First-principles data

amorphous InGaZnO4 of low density (4.75 g/cm³), In atom (bonded to 5 O and 1 H; to 5 O without the defect; 2.04 Å from the defect) at an O vacancy holding one H (charge -1; as H on metal; the missing O was bonded to 2 In and 1 Ga; nearest metals Ga at 1.9 Å, In at 2.0 Å, In at 2.2 Å, Zn at 3.3 Å and Zn at 3.4 Å) | r²SCAN (remark: such values missed their lab check, which had only other elements; a learned potential made the glass; the structure isn't a minimum in HSE06; metals trap two of the electrons, and in HSE06 such forms are almost never as stable as charge +1; the sign means little, as η is near 1) | nuclear quadrupole interaction constant C_Q(¹¹⁵In) 176 MHz | electric field gradient asymmetry parameter 0.94